Simulation summary

[r2SCAN+rVV10] bare W(110), surface W atom (bonded to 10 W, and to N of the adsorbate; 0.2 Å above the adsorbate-free surface's top heavy atom; one of 3 alike) beside intact adsorbed Hf(NMe2)4, coverage 0.88 per nm² (remark: at best metastable, as a reacted form is lower): minimum W–W bond length = 2.74 Å, W-W bond length (max) = 3.25 Å, bond length between surface W and adsorbate N = 2.31 Å